DFT results

monoclinic CH6BeBr3P (Pc) was studied in r²SCAN+rVV10, where its electron DOS effective mass equals 0.76 mₑ, its effective density of states at the conduction band edge at 300 K equals 1.7e+19 per cm³, its E_CB2 − E_CB1 equals 0.01 eV, its hole effective mass equals 17 mₑ, its density of states effective mass of holes equals 11 mₑ and its hole effective density of states (Nv) at 300 K equals 9.7e+20 per cm³.

Within r²SCAN+rVV10 shifted to the HSE06 gap, rhombohedral CdCl6KRb3 (R-3c) is found to have a photon energy at which the direct absorption coefficient reaches 1 μm⁻¹ of 5.80 eV, a calculated absorption onset energy minus bandgap of 0.26 eV, a photon energy at which the direct absorption coefficient reaches 10 μm⁻¹ of 6.23 eV, a linear absorption coefficient (direct transitions, 589 nm) of 0.00 per μm and an ideal solar cell efficiency for a 0.5 μm thick absorber with direct absorption only of 0.0 %.

monoclinic BSSe2Tl3 (P2_1/m) was studied in r²SCAN+rVV10, where its EFG tensor eigenvalue Vzz for B equals 2.27 ×10²¹ V/m², its B-site field-gradient asymmetry parameter equals 0.27, its magnitude of the B quadrupole coupling constant equals 2.23 MHz, its highest zero-field quadrupole resonance frequency of the B nuclei equals 1.13 MHz, its EFG tensor eigenvalue Vzz for Se equals 13.9 ×10²¹ V/m² and its Se-site field-gradient asymmetry parameter equals 0.32.

monoclinic NiO6RuYb2 (C2/m) was studied in r²SCAN+U, where its total magnetic moment per atom equals 0.2 μB/atom.

ZnAl3 (Cmmm) was studied in DFT (r2SCAN), where its closest Al–Al contact distance equals 2.80 Å and its shortest Zn–Al distance equals 2.80 Å.

Within r²SCAN+U+rVV10, trigonal Cl6CrCsPb (P312) is found to have a magnitude of the Cr spin magnetic moment with spin-orbit coupling of 2.74 Bohr magnetons.

orthorhombic Np2O7Rb2 (Imma) was studied in DFT (r2SCAN), where its V/N equals 17 Å³/atom.

monoclinic Br3LiSr (C2/c) was studied in r²SCAN+rVV10, where its V/N equals 30 Å³/atom.

Within r²SCAN+rVV10, Tl3US4 (Cmmm) is found to have a stiffness coefficient c11 of 56.8 GPa, a stiffness coefficient c12 of 27.8 GPa, a stiffness coefficient c13 of 35.7 GPa, a stiffness coefficient c22 of 56.7 GPa, a stiffness coefficient c23 of 16.9 GPa and a stiffness coefficient c33 of 73.2 GPa.

Within DFT (r2SCAN), cubic BiLi2Na (Fm-3m) is found to have a mean Bader atomic volume of sodium of 10.2 Å^3, a mean Bader atomic volume of lithium of 4.2 Å^3 and a mean Bader atomic volume of bismuth of 65.5 Å^3.

Within DFT (r2SCAN), hexagonal GaIrSr (P-6m2) is found to have a reflectivity (450 nm) of 54 %, a reflectivity (550 nm) of 54 %, a reflectivity (633 nm) of 53 % and a reflectivity (650 nm) of 53 %.

monoclinic CuO8Rh3Sr2 (Cm) was studied in DFT (r2SCAN), where its formation energy relative to the convex hull equals 82 meV atom⁻¹, its energy of cohesion equals 4.82 eV/atom and its ρ_calc equals 5.89 g cm⁻³.